Calculated properties

* Sn2GeTe4 (P-1, no. 2), neutral Kr interstitial (Kr_i), 35-atom cell, μ_i = μ_i(pure element): MS0 (remark: doubtful: it includes the strain energy of another functional's geometry) energy of formation 2.5 eV
* Ca2CuGa3Al4 (P-4m2, no. 115), neutral Ga monovacancy (VGa) (5-fold site), 30-atom cell, μ_i = μ_i(pure element): PET-MAD-S 1.6 (machine-learned potential) energy of formation 1.5 eV
* Sr3Mg2Au4Ga2 (P-3m1, no. 164), neutral Sr monovacancy (VSr) (12-fold site), 33-atom cell, μ_i = μ_i(pure element): r²SCAN energy of formation 3.2 eV
* BaPtZn4 (Pmma, no. 51), neutral Zn monovacancy (VZn) (site 2 of 3), 24-atom cell, μ_i = μ_i(pure element): DFT-LDA (remark: doubtful: it includes the strain energy of another functional's geometry) energy of formation 1.1 eV
* In5Al3As8 (Pm, no. 6), neutral In monovacancy (VIn) (site 2 of 5), 32-atom cell, μ_i = μ_i(pure element): r²SCAN (remark: doubtful) energy of formation 3.7 eV
* CsSrN9 (C2/c), neutral Sr vacancy, 44-atom cell, from the pure elements: SevenNet-l3i5 (machine-learned potential) energy of formation 6.5 eV
* Pd2AgSe4 (Fd-3m, no. 227), neutral Se monovacancy (VSe), 56-atom cell, μ_i = μ_i(pure element): r²SCAN (remark: doubtful) energy of formation 1.2 eV
* Pd3Au2In2 (R-3m, no. 166), neutral In monovacancy (VIn), 28-atom cell, μ_i = μ_i(pure element): HSE (remark: doubtful: it includes the strain energy of another functional's geometry) energy of formation 2.3 eV
* Cu4BiP10 (R3m, no. 160), neutral O interstitial (O_i), 30-atom cell, μ_i = μ_i(pure element): HSE (remark: doubtful: it includes the strain energy of another functional's geometry) energy of formation -2.0 eV
* Zr5Ag (P4/mmm, no. 123), neutral Zr-on-Ag antisite (ZrAg), 24-site supercell, μ_Ag at the Ag-rich limit: mBEEF (remark: doubtful: it includes the strain energy of another functional's geometry) energy of formation 1.2 eV
* MgY4Ga3 (P4/mmm), neutral Mg vacancy, 32-atom cell, from the pure elements: r2SCAN-L (remark: doubtful: it includes the strain energy of another functional's geometry) energy of formation 0.4 eV
* Cu2ZnAlTe4 (I-42m, no. 121), neutral Al-on-Cu antisite (AlCu), 32-atom cell, μ_i = μ_i(pure element): DFT-LDA (remark: doubtful: it includes the strain energy of another functional's geometry) energy of formation -1.4 eV
* iron phosphate (FePO4) (P-1, no. 2), neutral Fe monovacancy (VFe), 36-atom cell, μ_i = μ_i(pure element): r²SCAN (remark: doubtful) energy of formation 9.1 eV
* Mo4S4SeTe3 (Cm, no. 8), neutral Te-on-S antisite (TeS) (site 2 of 4), 24-atom cell, μ_i = μ_i(pure element): rev-vdW-DF2 energy of formation 1.1 eV
* Ta3Mn (Pm-3n, no. 223), neutral Mn-on-Ta antisite (MnTa), 32-site supercell, μ_Mn at the Mn-rich limit: MACE-MPA-0 (machine-learned potential) energy of formation 0.4 eV
* Ba2SrAu (P4/mmm, no. 123), neutral Au monovacancy (VAu), 32-atom cell, μ_i = μ_i(pure element): optB88-vdW (remark: doubtful: it includes the strain energy of another functional's geometry) energy of formation 1.8 eV
* MgScPd4Sn2 (R-3m, no. 166), neutral Mg monovacancy (VMg), 32-atom cell, μ_i = μ_i(pure element): HSE (remark: doubtful: it includes the strain energy of another functional's geometry) energy of formation 2.1 eV
* MgSe2 (R-3m, no. 166), neutral Mg monovacancy (VMg), 24-site supercell, μ_Se at the Se-rich limit: r²SCAN (remark: doubtful: the cell's symmetry or starting geometry may have kept it from a lower structure) energy of formation 1.3 eV
* La2Au3ZnGa4 (P-4m2, no. 115), neutral H interstitial (H_i), 30-atom cell, μ_i = μ_i(pure element): GGA-PBEsol energy of formation -0.2 eV
* BeLa3CrS7 (P63, no. 173), neutral S monovacancy (VS) (site 2 of 3), 24-atom cell, μ_i = μ_i(pure element): r2SCAN+rVV10 (remark: not the ground state) energy of formation 3.4 eV
* Au3Ag2In (Pmmn, no. 59), neutral In-on-Ag antisite (InAg), 24-atom cell, μ_i = μ_i(pure element): PET-OMat-S (machine-learned potential) energy of formation 0.0 eV
* Ru3Pd2Ni3Ge8 (Pm, no. 6), neutral Ru self-interstitial (Ru_i), 32-atom cell, μ_i = μ_i(pure element): HSE (remark: doubtful: it includes the strain energy of another functional's geometry) energy of formation 2.5 eV
* MgSc2In (Pmmm), neutral Sc vacancy, 32-atom cell, from the pure elements: r2SCAN+SOC (remark: doubtful: it includes the strain energy of another functional's geometry) energy of formation 1.7 eV
* La3Cu4P4 (Immm, no. 71), neutral P monovacancy (VP) (5-fold site), 33-atom cell, μ_i = μ_i(pure element): GGA-PBEsol energy of formation 3.2 eV